Simulation summary

interfacial Si at coincident Rh(111)/TiN(001), substitutional at the most loosely packed Rh site, 1.00 nm² per solute, 16:11 supercell matching, rotation 4.3°, in-plane strain in TiN of 2.4% and -0.8% / r2SCAN (remark: not checked against measurements; an idealized interface, with no sites tried inside the TiN) / solute binding energy relative to a substitutional site in bulk Rh, negative if bound: 0.00 eV
Ru segregated at the Σ7 (321)[1̄11] symmetric tilt grain boundary in fcc Rh, solute on the Rh site 3.4 Å away from the interface plane, boundary area of 0.81 nm² per solute atom / r2SCAN (remark: this method missed its lab check) / solute binding energy relative to a substitutional site in bulk Rh, negative if bound: 0.06 eV
Mg segregant at the Ta-terminated Rh(111)/WC-type TaN(0001) coincidence interface, most compressed Rh site substituted (one solute per 1.00 nm²), 16:13 commensurate cells, misorientation 13.9°, TaN strains 1.5% and 1.5% / r2SCAN (remark: not checked against measurements; an idealized interface, with no sites tried inside the TaN) / solute binding energy relative to a substitutional site in bulk Rh, negative if bound: 0.00 eV
aluminum at the coincidence interface joining Rh(111) to a graphene bilayer, 1 solute atom/0.81 nm², supercell matching 13:16 surface cells, rotation θ = 13.9°, ε(graphene) = -1.6%, -1.6% / r²SCAN+rVV10 (remark: not checked against measurements; an idealized interface, with no sites tried inside the graphene) / E_seg,min (from a bulk Rh substitutional site, negative if bound): -0.33 eV